Calculated properties

Within optB88-vdW//rev-vdW-DF2, the decomposition of surface-bound HCO to surface-bound CH and O on Rh(111) already carrying 7.9 O adatoms per nm² (1.01 nm² of surface per periodic cell) (remark: not checked against measurements; the layer rearranges into a higher form than its reference, and a lower one may exist; the search may have missed a lower arrangement of the layer) is found to have a surface reaction energy ΔE, each adsorbate in its own cell of 0.71 eV.
Within HSE06 on r2SCAN geometries, an O atom (bonded to 1 In, 1 Ga and 2 Zn; 2.81 Å from the defect) at an O vacancy (charge +2; the missing O was bonded to 1 In and 2 Ga; nearest metals Ga at 2.4 Å, Zn at 2.7 Å, Ga at 2.7 Å, In at 2.8 Å and Zn at 2.8 Å) in amorphous InGaZnO4 (cooled at 3 K/ps) (remark: such values missed their lab check; a learned potential made the glass) is found to have a ¹⁷O QCC (C_Q) of -2.97 MHz.
wurtzite AlN alloyed with Zn and Ti at 8.33% and 8.33% of the cation sites, respectively ((0001) thin film under 0% biaxial strain, one quasirandom Al40Zn4Ti4N48 supercell) was studied in r2SCAN+rVV10, where its cell volume normalised by the number of cation sites equals 21.26 Å^3, its axial ratio c/a equals 1.590, its mean internal coordinate u equals 0.3836 and its σ∥ (mean in-plane stress, tensile positive) equals 0.0 GPa.
Within r²SCAN, Mg at an interstitial site in Si (silicon) (lowest formation energy configuration for each q) is found to have a diagonal component of the isotropic elastic dipole tensor, P11 = P22 = P33 (charge state +1, EF at VBM, positive for lattice expansion) of 7.4 eV.
F on O's site next to N on O's site in monoclinic HfO2 [P21/c] (in its lowest form at each charge) was studied in DD-r2SCAN (remark: the pair may not be bound; not checked against measurements), where its trace of the relaxation volume tensor for q = +3, EF at the VBM equals 2.8 Å^3 and its charge-state +3 relaxation volume, Fermi level pinned to the conduction band edge equals 6.5 Å^3.
Within HSEsol, a defect pair of Cu at an interstitial site and substitutional C on the Si site in quartz (silica) [P3221] (lowest formation energy configuration for each q) (remark: the supercell may bias an open shell's anisotropy; not checked against measurements) is found to have a strain derivative of the formation energy in charge state 0 under tensile biaxial strain in the (001) plane of -181 meV/%, a strain sensitivity of the defect formation energy under [100] uniaxial tensile stress, signed minimum over orientations (q = 0) of -95 meV/% and a dE_f/dε for uniaxial stress ∥ [100] (ε > 0 in tension, q = 0, max. over orientations) of -51 meV/%.
A defect pair of a C vacancy defect and antisite Si on the C sublattice in 4H-silicon carbide [P63mc] (4H polytype, charge 0, C1 symmetry, local vibrational mode: the highest of 2, in a phonon gap) was studied in RPBE at r2SCAN's lattice (remark: its lab check passed, but had no case like this), where its wave number within the harmonic approximation equals 645 cm^-1.
Within HSE06, substitutional Al on the La site in A-lanthanum oxide (charge -1, spin 1/2, about Cs symmetry, nucleus: Al with 4 O at 1.79 to 1.81 Å, part of the defect, 3.92 Å from the atom with the most spin) (remark: the cell is far too small for this state; the isotropic part lacks core polarization) is found to have a principal ²⁷Al hyperfine coupling of smallest magnitude of 15.8 MHz, a ²⁷Al principal hyperfine constant Aii (middle in magnitude) of 16.0 MHz and a largest-magnitude principal value of the ²⁷Al hyperfine tensor of 17.1 MHz.
The reaction [C4H9O3P]H* + MoOCl4 → [C4H9O3P]MoOCl3* + HCl at a full inhibitor layer of butylphosphonic acid (bound by BuPO3H2 + OH* → PC4H10O3* + H2O; 5.4 per nm²) on amorphous Al2O3 with 7.2 OH/nm² (cell footprint 1.11 nm²) was studied in optB88-vdW//r2SCAN+rVV10 (remark: not checked against measurements; a chelated product may be lower; one patch of a glass that a learned potential made; other bonds change too; the reference layer relaxed to a lower form; the slab has a lower form), where its ΔE_rxn (separated reactants → separated products) equals 0.66 eV.
The reaction Si-O + H2O → Si-OH + H-O of one molecule with one Si-O bond in FSG (SiOF) with 7 at.% F (modeled as Si36F8O68) (attack on Si bonded to 4 O, cleaving one typical 1.63 Å bond to O that bridges 2 Si at 130°) was studied in transition-state theory on r2SCAN+rVV10 (remark: not checked against measurements; the glass is a bond-switching model; no tunnelling or back reaction), where its decadic logarithm of the kinetic prefactor in s⁻¹ with the zero-point vibrational term at 900 °C equals 13.2.
the gas-phase reaction LiEt → LiH + C2H4 was studied in ωB97M-V//PBE0-D3(BJ) (remark: not checked against measurements; the saddle lies below the separated products), where its one-step activation enthalpy at 298 K equals 74.3 kJ/mol, its Gibbs activation energy of the one-step reaction at 298 K and 1 bar equals 78 kJ/mol, its Gibbs activation energy of the one-step reaction at 500 K and 1 bar equals 81 kJ/mol and its Gibbs activation energy of the one-step reaction at 700 K and 1 bar equals 83 kJ/mol.
Within binary-encounter-Bethe (BEB) theory on Hartree-Fock orbitals with an ωB97M-V threshold, gaseous AlHEt2 (name: diethylhydridoaluminium) (remark: not checked against measurements) is found to have an electron-impact TICS at 10 eV of 0.123 Å², an electron-impact TICS at 12 eV of 0.647 Å², an electron-impact TICS at 15 eV of 2.11 Å², an electron-impact TICS at 20 eV of 5.67 Å², an electron-impact TICS at 30 eV of 10.6 Å² and an electron-impact TICS at 50 eV of 14.3 Å².
The reaction Si-O + HF → Si-F + H-O of one molecule with one Si-O bond in Zn2SiO4 glass (for cleavage of one typical Si–O bond of length 1.61 Å, Si center bound to 4 O, departing O bound to 1 Si and 2 Zn, angles at O of 130° and 139° to the bond) was studied in r2SCAN on r2SCAN+rVV10 geometries (remark: the same calculation in r2SCAN+rVV10 missed its lab check on reaction energies; a learned potential made the glass; other bonds change too; the search is unsure in glasses with a metal; the molecule splits at another bond first; the attacked bond doesn't fully break), where its energy of reaction from the separated gas molecule and glass, negative when energetically favored equals -0.12 eV.
Within r2SCAN+rVV10, the reaction P-O + HF → P-F + H-O of one molecule with one P-O bond in phosphosilicate glass with one P to eight Si (modelled as Si32P4O74) (at one 1.58 Å bond picked for a low transition state, with the attacked P bonded to 4 O, and the leaving O to 2 P at an angle of 132° to the bond, before the molecule comes) (remark: the glass is a bond-switching model) is found to have an atoms-in-molecules (AIM) charge on the P undergoing attack of 3.76 e and an atoms-in-molecules (AIM) net charge of the leaving oxygen of -1.55 e.
Zn_6 cluster on the clean AlN(10-10) surface (most favorable adsorption geometry found, cluster unreacted with the surface) was studied in PBEsol (remark: the same calculation in r2SCAN+rVV10 missed its lab check; a larger cell may hold a lower, longer shape), where its Eb = [n E_adatom/slab − E_cluster/slab − (n − 1) E_slab]/n equals 0.23 eV, its energy to remove one atom from the cluster as an isolated adatom equals 0.10 eV, its ΔE per atom relative to bulk metal equals 0.39 eV, its E_bind per atom, free-atom reference (positive = stable) equals 1.19 eV, its energy to split into supported clusters of 4 and 2 atoms equals 0.92 eV and its energy to split into supported clusters of 3 and 3 atoms equals 1.03 eV.
An O atom (bonded to 1 In, 2 Ga and 1 Zn; 3.78 Å from the defect) at interstitial H (charge -1; as H on metal; nearest metals In at 1.9 Å, In at 1.9 Å, Zn at 2.7 Å, In at 3.2 Å and In at 3.3 Å) in In-Ga-Zn oxide (amorphous, 3:2:1 metal atomic ratio) was studied in LAK on r2SCAN geometries (remark: such values missed their lab check; a learned potential made the glass; usually not the lowest form at this charge; the sign means little, as η is near 1), where its ¹⁷O QCC (C_Q) equals -2.45 MHz.